DFT results

r²SCAN gives AgGaS4Sn (space group I-4) a r2SCAN gap without the coupling of 1.95 eV.
r²SCAN predicts that C13H15NO4Zn (space group P-1) has a r2SCAN gap without the coupling of 2.42 eV.
r²SCAN predicts that Ba2CaIn2P4 (space group C2/m) has a r2SCAN gap without the coupling of 0.79 eV.
r²SCAN predicts that In4S4Sn (space group Pa-3) has a r2SCAN gap without the coupling of 1.81 eV.
r²SCAN predicts that AgAs3H2O9 (space group P-1) has a r2SCAN gap without the coupling of 1.44 eV.
r²SCAN gives Rb3Tl2Br5 (space group C2/m) a r2SCAN gap without the coupling of 3.74 eV.
r²SCAN gives MgSc2Te4 (space group Fd-3m) a r2SCAN gap without the coupling of 0.76 eV.
r²SCAN gives F4H2O3Te2 (space group Fdd2) a r2SCAN gap without the coupling of 5.21 eV.
r²SCAN predicts that KAuTe2 (space group P4/mbm) has a r2SCAN gap without the coupling of 0.81 eV.
r²SCAN gives dicalcium silicide (space group Fm-3m) a r2SCAN gap without the coupling of 0.78 eV. When Ca2Si (Pnma) is measured, the band gap is 0.9 eV (298 K).
r²SCAN gives Ag8GeTe6 (space group Pmn21) a r2SCAN gap without the coupling of 0.38 eV. Experimentally, Ag8GeTe6 (F-43m) has an optical gap of 0.47 eV (295 K, absorption edge).
r²SCAN predicts that AsBr6CdK (space group P312) has a r2SCAN gap without the coupling of 3.25 eV.